## AuAsSe (Pca21, no. 29)
r2SCAN with spin-orbit coupling results
VBM spin splitting (r2SCAN): 60 meV
CBM spin splitting (r2SCAN): 133 meV
valley splitting at the valence band maximum (r2SCAN): 0.000 meV

## CH2N2 (Fdd2)
DFT (r2SCAN) results
mass density: 2.53 g/cm³
energy above the lowest-energy combination of other phases: 221 meV atom⁻¹
cohesive energy of the solid: 4.35 eV per atom

## Cs2PdBr6 (P-3m1)
r2SCAN+rVV10 results
mass density: 4.76 g/cm³
energy above the lowest-energy combination of other phases: 49 meV atom⁻¹
cohesive energy of the solid: 2.78 eV per atom

## Zn8Ga (P-31m, no. 162)
DFT (r2SCAN) results
magnetization M: 0.0 μ_B/atom

## IF3 (Cmcm, no. 63)
r2SCAN+rVV10 results
magnetization M: 0.0 μ_B/atom

## Ba2ZrTiO6 (P4mm, no. 99)
an optimally tuned hybrid (PBE-based, with a spin-orbit correction) results
calculated energy difference ΔE_g between the smallest direct and fundamental band gaps using the optimally tuned (OT) hybrid: 0.04 eV

## Ni3InSnS2 (R-3m, no. 166)
DFT (PBEsol) results
300 K nanowire resistivity for a square cross section 8 nm on a side: 35.0 micro-ohm cm

## perovskite CaPdH3
PBEsol, at 300 K with vibrations results
PBEsol volume at 300 K including vibrational effects: 10.24 Å³/atom